Simulation summary

When PuSr2O5 (C2/c) is calculated with r2SCAN, the nearest neighbours (Pu–O) is 1.94 Å and the nearest neighbours (Sr–O) is 2.45 Å.
When DyTbO2Se (P3m1) is calculated with r2SCAN, the nearest neighbours (Dy–O) is 2.27 Å, the nearest neighbours (Tb–O) is 2.28 Å and the nearest neighbours (Dy–Se) is 2.97 Å.